DFT results

| crystal | space group | case | functional | remark | result | lab value |
|---|---|---|---|---|---|---|
| Hf1 O6 Sr2 Ti1 | I4/m | - | MS2 | doubtful | harmonic average of the effective mass of holes over crystal directions 1.776 m0 | - |
| HgCd2SeTe2 | I-4m2 | (100) surface, 4.6 Å film | revPBE+D3 | - | EA 3.64 eV | - |
| MnFe2CoNi2 | P2/m | - | GGA-PBE | - | ΔHf -0.01 eV per atom | - |
| In2 N5 Sc3 | R-3m | neutral vacant scandium site (site 2 of 2), 30-atom supercell, elemental reference states | GGA-PBEsol | - | E_f 9.41 eV | - |
| Ca4 Ge3 Sn1 Sr4 | Pm | - | HSE | - | calculated electronic band gap 0.77 eV | - |
| (001) Nb1 Si6 Ta2 surface | C222 | 19.8 Å thick layer | r²SCAN | - | density of states within about 0.2 eV of the Fermi energy 0.545 states/eV per atom | - |
| graphite (C) | P63/mmc | sheet, 3 layers | DFT-LDA | without LO-TO splitting | top zone-centre optical mode 1611 cm^-1 | - |
| As3 B2 Ga1 | P3m1 | - | GGA-PBEsol | doubtful | calculated gap between the highest occupied and lowest unoccupied levels 0.000 eV | - |
| (100) B2 Ta3 surface | P4/mbm | 9.3 Å thick layer | GGA-PBE | - | average nearest-neighbor distance 2.172 angstrom; separation of the film's two opposite outermost atomic planes 8.071 angstrom; shortest nearest-neighbor distance 1.789 angstrom | - |
| Cr1 Nb1 O4 | I-4m2 | - | GGA-PBE | - | volume 12.2 Å3/atom | - |
| PdNiSi2 | Pmc21 | neutral O interstitial, 32-atom cell | r²SCAN | - | density of states within about 0.4 eV of the Fermi energy 0.267 states/eV per atom | - |
| Ti2N2O | Cc | (010) surface, 5.1 Å film | DFT-LDA | - | EA 4.67 eV | - |
| Al2TeSe | R3m | neutral Al vacancy (next to 1 Al and 3 Te), 28-atom cell | r²SCAN | - | calculated width of the largest electronic gap close to EF 1.149 eV; calculated gap between the highest occupied and lowest unoccupied levels 0.000 eV | - |
| Al3 As1 Bi2 Ga3 Sb3 | Cm | - | PET-MAD-S 1.6 (machine-learned potential) | - | ΔHf -0.20 eV per atom | - |
| C2 Hf3 N2 Ti1 | R3m | zirconium replacing hafnium (site 1 of 3), 16.7% Zr substitution | GGA-PBEsol | - | lattice parameter a 3.183 angstrom; length of lattice vector c 31.00 angstrom; average nearest-neighbor distance at the 6-coordinate dopant site 2.282 angstrom; ΔV_atom/V_atom 0.520 % | - |
| Al2 As1 P1 | P-4m2 | - | GFN1-xTB (tight binding) | - | volume 21.4 Å3/atom | - |
| (11-20) C1 Ge1 Si2 surface | R3m | 3.6 Å thick layer | GGA-PBE | - | ionization energy 5.01 eV | - |
| Ca3MgTe8 | R-3 | - | SevenNet-0 (machine-learned potential) | - | Hill shear modulus 3.60 GPa; Young's modulus E in the Hill approximation 10.42 GPa; highest Γ-point phonon frequency of the simulation cell 190.8 cm^-1; alloy formation enthalpy from the Pa-3 parent compounds MgTe₂ and CaTe₂ 0.944 meV/atom; Poisson's ratio νH in the Hill approximation 0.448; vL (polycrystal) 2.863 km s⁻¹ | - |
| S3 Se1 W2 | P3m1 | vanadium replacing tungsten (site 2 of 4), 25% V substitution | LAK | - | calculated gap between the highest occupied and lowest unoccupied levels 0.000 eV | - |
| As2 O9 Si3 | P6₃/m | - | DFT-LDA | - | me* 1.48 m0 | - |
| wurtzite InN | P63mc | (10-10) surface, 6.1 Å film | HSE | - | calculated Eg^dir 1.364 eV | bulk InN (P63mc): band gap = 0.67 eV (direct) |
| (11-20) C2 Mo1 Si1 surface | R3m | 9.3 Å thick layer | GGA-PBEsol | - | electron work function 4.51 eV | - |
| (100) Ge2 Hf1 Ni1 surface | Pmn2₁ | 3.9 Å thick layer | GGA-PBEsol | - | electron work function 4.55 eV | - |
| epsilon-InSe | - | nanosheet, 1L nanosheet | PET-OMAD-S+D3(BJ) (machine-learned potential) | - | cleaving energy 0.50 J/m^2 | - |